Calculated properties

| Crystal | Space group | System | Functional | Ga-As bond length (most elongated bond of this type) under a tensile strain of 0% [angstrom] | Ga-As bond length (most elongated bond of this type) under a tensile strain of 1% [angstrom] | Ga-As bond length (most elongated bond of this type) under a tensile strain of 2.5% [angstrom] | Ga-As bond length (most elongated bond of this type) under a tensile strain of 5% [angstrom] | Ga-As bond length (most elongated bond of this type) under a tensile strain of 7.5% [angstrom] | Ga-As bond length (most elongated bond of this type) under a tensile strain of 10% [angstrom] |
|---|---|---|---|---|---|---|---|---|---|
| gallium arsenide (GaAs) | No. 216 | ordered alloy with aluminum at a site fraction x = 1/8 on the gallium sublattice, electrically neutral F-43m cell of Ga7AlAs8, tensile test along [111], fully relaxed apart from the imposed strain | r²SCAN | 2.457 | 2.472 | 2.497 | 2.543 | 2.595 | 2.658 |